Calculated properties

Formula	Symmetry	System	Functional	Remark	Result
GaSc3O	Pmmm, #47	-	MACE-MPA-0 (machine-learned potential)	-	ΔHf -1.47 eV atom⁻¹
Al6AgBa	P4/mmm, #123	-	r2SCAN+SOC	-	average volume per atom 21.5 Å3/atom
Al2RuCu	Fm-3m	-	DFT (PBEsol)	-	bulk modulus B0 175 GPa
B4P2AsSb	Pmm2	-	PET-OMAD-S (machine-learned potential)	-	softest optical mode frequency at q = 0 (negative if unstable) 122.7 1/cm; direction-averaged lattice contribution to the thermal conductivity at 300 K 154.1 W/m·K; average lattice thermal conductivity of the isotopically pure crystal at 300 K 176.8 W/m·K
IrRuSc2	P4/mmm, #123	-	DFT (r2SCAN)	-	bulk modulus B0 167 GPa
Ca2S3O3	C2	-	DFT (r2SCAN)	-	harmonic mean of the directional hole effective masses 0.813 m_0; maximum zone-centre vibrational frequency of the computational cell 803.7 1/cm
In2AgSrGe	I4mm, #107	-	DFT (PBEsol)	-	DOS near EF (about ±0.2 eV) 0.248 states/eV per atom; GH 21.36 GPa; VRH-averaged elastic modulus E 56.78 GPa; elastic constant C11 68.19 GPa; elastic constant C12 56.36 GPa; elastic constant C13 35.76 GPa
orthorhombic germanium monosulfide	Pnma, #62	shear strain of +1.5% between the [010] and [100] directions	rVV10	without LO-TO splitting	maximum zone-center phonon frequency (no LO-TO splitting) 308 1/cm
HgCd2STe2	Imm2, #44	-	DFT (r2SCAN)	-	crystal density 6.190 g/cm3; avg. NN distance rNN 2.711 angstrom; unit-cell edge length a 4.506 angstrom; unit cell dimension b 4.508 angstrom; length of lattice vector c 18.82 angstrom; Hg-site bond length averaged over the 4 nearest neighbours 2.724 angstrom
AgCuHfSe3	Cmcm	on the lattice of InCuHfSe3	DFT (PBEsol)	-	avg. NN distance rNN 2.532 angstrom; Ag-site bond length averaged over the 12 nearest neighbours 3.190 angstrom
ordered Rb2Se0.5S2.5	Cm, #8	-	r2SCAN+D4	-	calculated E_gap 1.48 eV
GaMg2AgTe4	I-42m, #121	-	DFT (PBEsol)	-	ΔHf -0.51 eV atom⁻¹